Task: estimate the rev-vdW-DF2 result for a neutral In vacancy (site 3 of 3) in monoclinic ordered In₀.₅Ga₀.₅Te (Pm, monoclinic) (periodic cell with 24 atoms).
Answer: DOS near EF (about ±0.4 eV) 0.358 states/eV per atom

Q: What does r2SCAN give for orthorhombic RhCo₂Ni (Pmm2, orthorhombic)?
A: The DOS near EF (about ±0.4 eV) is 0.848 states/eV per atom, the spin polarization near EF is -58.41 % and the largest single-site spin moment (m_max) is 2.073 μB.

Q: What does PBE+D3(BJ) give for substitutional As on the S site (site 4 of 4) in triclinic MoReS₂Se₂ (P1, triclinic) (1/8 substitution)?
A: The DOS near EF (about ±0.4 eV) is 0.331 states/eV per atom.

Q: What does PBEsol give for substitutional P on the As site in tetragonal ordered NiZnSb₀.₅As₀.₅ (P4mm, tetragonal) (1/4 substitution)?
A: The DOS near EF (about ±0.4 eV) is 0.401 states/eV per atom.